Computed values

Within r²SCAN+SOC, a Hf_{Y} center (next to 4 Al and 4 Zn) in Y4ZnAl3 [#123] (x_Hf = 6.25%) is found to have a DOS within ~0.4 eV of E_F of 0.561 states/eV per atom.
Within DFT-PBEsol, AlInB4SbAs5 [#8] (remark: doubtful) is found to have a DOS within ~0.4 eV of E_F of 0.183 states/eV per atom.
Within BEEF-vdW, Zr2Ta3WC6 [#164] is found to have a DOS within ~0.4 eV of E_F of 0.319 states/eV per atom.
Mo substituting for Zr (site 3 of 3) in HfZr3C2N2 [Pmm2] (1 in 12) was studied in BLYP, where its DOS within ~0.4 eV of E_F equals 0.266 states/eV per atom.
A neutral Ca vacancy in SrCaAuSi3 [Fmmm] (24-atom cell) was studied in DFT (r2SCAN), where its DOS within ~0.4 eV of E_F equals 0.285 states/eV per atom.
A neutral Nb vacancy in Nb2PtGa3 [P63/mmc] (36-atom cell) was studied in AM05, where its DOS within ~0.4 eV of E_F equals 0.448 states/eV per atom.
SrMg6Ag2 [P4/mmm] was studied in DFT (r2SCAN), where its DOS within ~0.4 eV of E_F equals 0.400 states/eV per atom.
Y4Ni3PdSi2 [#8] was studied in DFT (r2SCAN), where its DOS within ~0.4 eV of E_F equals 0.636 states/eV per atom and its alloy formation enthalpy from the Immm parent compounds Y2Ni2Si and Y2Pd2Si equals 3.141 meV per atom.
A Sb_{Pd} center in delafossite PdCoO2 (sublattice concentration 1/7) was studied in BLYP, where its DOS within ~0.4 eV of E_F equals 0.311 states/eV per atom.
Within DFT (r2SCAN), Hf substituting for Ti in TiV2N [P4/nmm] (1 in 8) is found to have a DOS within ~0.4 eV of E_F of 0.768 states/eV per atom.
Ag substituting for Ir (6-fold site) in Sc4Ir7Ge6 [Im-3m] (14.3% Ag) was studied in OFR2, where its DOS within ~0.4 eV of E_F equals 0.407 states/eV per atom.
Within hybrid DFT (HSE06), a V_{Sc}^0 center in Sc4TiAs5 [#87] (40-atom supercell) is found to have a DOS within ~0.4 eV of E_F of 0.151 states/eV per atom.
A V_{W}^0 center (14-fold site) in WMoCr [#156] (36-atom supercell) was studied in hybrid DFT (HSE06), where its DOS within ~0.4 eV of E_F equals 0.472 states/eV per atom.
Within DFT-PBEsol, a Mo_{Si} center in A15 V3Si (sublattice concentration 1/8) is found to have a DOS within ~0.4 eV of E_F of 1.128 states/eV per atom.
Within LDA+U, CuAl4 [#139] (remark: doubtful: the k-mesh, or the interpolation on it, may be too coarse) is found to have a DOS within ~0.4 eV of E_F of 0.315 states/eV per atom.
Within hybrid DFT (HSE06), an Al_{Si} center in Fe4IrCoSi2 [#115] (sublattice concentration 1/8) is found to have a DOS within ~0.4 eV of E_F of 0.240 states/eV per atom, a spin polarization near E_F of 17.29 %, a net μ_spin per cell of 47.01 μB and a highest spin magnetic moment among all atomic sites of 3.166 μB.
An Y_{Pt}^0 center (5-fold site) in Y2TiPt3Al4 [#115] (30-atom supercell) was studied in HSE03, where its DOS within ~0.4 eV of E_F equals 0.500 states/eV per atom.
Within DFT-PBEsol, a S_{As} center in LiRaAgAs2 [#119] (sublattice concentration 1/10) is found to have a DOS within ~0.4 eV of E_F of 0.226 states/eV per atom.
Within DFT (r2SCAN), Ni9GeSb2 [#123] is found to have a DOS within ~0.4 eV of E_F of 0.684 states/eV per atom.
Ta2TiSi2C5 [#156] was studied in r²SCAN+SOC, where its DOS within ~0.4 eV of E_F equals 0.304 states/eV per atom.
Within HSEsol, Ba5La3S8 [#166] is found to have a DOS within ~0.4 eV of E_F of 0.281 states/eV per atom.
Rh5In6 [#71] was studied in DFT (LDA), where its DOS within ~0.4 eV of E_F equals 0.436 states/eV per atom.
Within DFT (r2SCAN), a Sc_{Hf} center in HfMoGe [#157] (sublattice concentration 1/9) is found to have a DOS within ~0.4 eV of E_F of 0.837 states/eV per atom.
Within hybrid DFT (HSE06), MgBi2 [#12] is found to have a DOS within ~0.4 eV of E_F of 0.378 states/eV per atom.